First-principles data

According to DFT-r2SCAN, Ba$_{2}$Si$_{3}$O$_{8}$ (dibarium trisilicate) (P2$_{1}$) (ε$_{biax}$ = -1.5% in the (001) plane) (remark: doubtful) has a hole mass (harmonic mean over directions) of 5.308 m_e.
At the r2SCAN+D4 level, C$_{3}$H$_{5}$N$_{3}$O$_{8}$ (Cmc2$_{1}$) (at a pressure of 8 GPa) (remark: doubtful) shows a hole mass (harmonic mean over directions) of 3.869 m_e.